trigonal MnPbBa₂O₆ (P3̄m1, trigonal), UUD spin structure by DFT-PBEsol (remark: doubtful) -> E − E(FM start) -33.11 meV per Mn atom
FeB-type MnB, ↑↑↓↓ by SOGGA (remark: doubtful: it includes the strain energy of another functional's geometry) -> E − E(FM start) 64.05 meV per Mn atom
MnAlGe (Pmmn), spins up-down-up-down by DFT-PBEsol (remark: doubtful) -> E − E(FM start) 181.4 meV per Mn atom
tetragonal ZnNiMn₂C (P4/mmm, tetragonal), 120° spin spiral by DFT-PBEsol (remark: doubtful) -> E − E(FM start) 26.16 meV per Mn atom
cubic MnRb₂Cl₆ (Fm3̄m, cubic), ↑↑↓↓ by DFT-HSE06 (remark: doubtful: the k-mesh, or the interpolation on it, may be too coarse) -> E − E(FM start) -14.34 meV per Mn atom
TaMnIr6 (P4/mmm), spins 120° spiral by DFT (LDA) (remark: doubtful) -> E − E(FM start) 60.12 meV per Mn atom
trigonal Ga₂Rh₃Mn (P3̄m1, trigonal), ↑↑↓↓ by rev-vdW-DF2 (remark: doubtful) -> E − E(FM start) 27.23 meV per Mn atom
Cu2MnSbS4 (Fmm2), spins up-up-down by WC (remark: doubtful) -> E − E(FM start) 45.90 meV per Mn atom
hexagonal MnZrGe (P6̄2m, hexagonal), UUD spin structure by DFT-r2SCAN (remark: doubtful) -> E − E(FM start) 201.6 meV per Mn atom
CMn2 (C2/m), spins up-up-down-down by WC (remark: doubtful: it includes the strain energy of another functional's geometry) -> E − E(FM start) 7.077 meV per Mn atom
hexagonal Sn₂CoMn (P6/mmm, hexagonal), UUD spin structure by DFT-PBEsol (remark: doubtful) -> E − E(FM start) 105.9 meV per Mn atom
cubic MnMgF₆ (Fm3̄m, cubic), 90° spin spiral by HSE12 (remark: doubtful: the k-mesh, or the interpolation on it, may be too coarse) -> E − E(FM start) -0.731 meV per Mn atom